Calculated properties

When a surface N atom (bonded to 5 Ti, and to Mo of the adsorbate; level with the adsorbate-free surface's top heavy atom) beside intact adsorbed MoOCl4 on clean (100)-oriented TiN surface (surface coverage 0.86 nm⁻²) is calculated with r2SCAN ΔSCF on r2SCAN+rVV10 geometries (remark: its lab check passed, but had no case like this; partly dissociated, with a bond stretched by over 18%; may be in another magnetic state; may include a change of magnetic state), the core-level N 1s binding energy (from the Fermi level, calibrated to one measured line) is 396.82 eV, the core-level N 1s binding-energy shift (relative to the substrate's own line) is -0.40 eV and the final-state (screening) part of the N 1s shift (relative to the substrate's own line) is -0.65 eV.

When a surface N atom (bonded to 5 Ta, and to Si of the adsorbate; 0.5 Å below the adsorbate-free surface's top heavy atom) beside intact adsorbed trisilylamine on distorted, bare (100) slab of cubic TaN (surface coverage 0.65 nm⁻²) is calculated with PBEsol ΔSCF on r2SCAN+rVV10 geometries (remark: its lab check passed, but had no case like this; the thin slab distorts; the surface is metastable, as it has a lower form; the slab is probably too thin, so it may be 0.4 eV off; at best metastable, as a reacted form is lower; a bond of the surface opens), the core-level N 1s binding energy (from the Fermi level, calibrated to one measured line) is 398.21 eV and the core-level N 1s binding-energy shift (relative to the substrate's own line) is -0.43 eV.

We ran PBEsol ΔSCF on r2SCAN+rVV10 geometries on an N atom (bonded to 2 H and C, and to Ru of the surface) of intact adsorbed EtNH2 on bare RuAl(110) (coverage 1.00 per nm²) (remark: its lab check passed, but had no case like this) and found that its core-level N 1s binding energy (from the Fermi level, calibrated to one measured line) is 400.03 eV.

When an N atom (bonded to C and Mo, and to Ru of the surface) of intact adsorbed Mo(NtBu)2(NMe2)2 on bare Ru(0001) slab (surface coverage 0.63 nm⁻²) is calculated with r2SCAN ΔSCF on r2SCAN+rVV10 geometries (remark: its lab check passed, but had no case like this; partly dissociated, with a bond stretched by over 18%), the core-level N 1s binding energy (from the Fermi level, calibrated to one measured line) is 397.00 eV.

When an N atom (in a molecule with no bond to the surface; bonded to 2 C and W; one of 2 alike) of intact adsorbed W(NtBu)2(NMe2)2 on hydroxyl-terminated α-Al2O3(0001) at a bridging OH coverage of 15.3 nm⁻² (surface coverage 0.73 nm⁻²) is calculated with HSE06 ΔSCF on r2SCAN+rVV10 geometries (remark: its lab check passed, but had no case like this), the core-level N 1s binding energy (from the vacuum level of the adsorbate-free surface, calibrated to one measured line) is 402.68 eV.

When an N atom (bonded to 2 C and Ti, and to Zr of the surface; one of 2 alike) of intact adsorbed Ti(NMe2)4 on clean m-ZrO2(-111) (surface coverage 0.75 nm⁻²) is calculated with r2SCAN ΔSCF on r2SCAN+rVV10 geometries (remark: its lab check passed, but had no case like this), the core-level N 1s binding energy (from the vacuum level of the adsorbate-free surface, calibrated to one measured line) is 402.63 eV.

When an N atom (in C6H18N3Sn; bonded to 2 C and Sn, and to Hf of the surface) of the adsorbed product of the step O-H* + Sn(NMe2)4 → O-Sn(NMe2)3* + HNMe2 on hydroxylated monoclinic HfO2(-111) slab carrying 2.3 terminal OH groups, 2.3 bridging OH groups and 2.3 H2O molecules per square nanometer of surface (surface coverage 0.76 nm⁻²) is calculated with r2SCAN ΔSCF on r2SCAN+rVV10 geometries (remark: its lab check passed, but had no case like this; the product may have lower forms), the core-level N 1s binding energy (from the vacuum level of the adsorbate-free surface, calibrated to one measured line) is 403.03 eV.

We ran HSE06 ΔSCF on r2SCAN+rVV10 geometries on a surface N atom (bonded to 2 Si, and to Si of the adsorbate; 0.2 Å below the adsorbate-free surface's top heavy atom; N-Si 1.76 Å, N-adsorbate Si 1.70 Å) beside reacted Si2H6 (split into SiH2 (on N and Si), H (on Si) and SiH3 (on N and Si)) on bare β-Si3N4(0001) (coverage 0.67 per nm²) (remark: its lab check passed, but had no case like this; the surface is metastable, as it has a lower form; other products may be lower) and found that its core-level N 1s binding energy (from the vacuum level of the adsorbate-free surface, calibrated to one measured line) is 403.59 eV and its core-level N 1s binding-energy shift (relative to the substrate's own line) is 0.93 eV.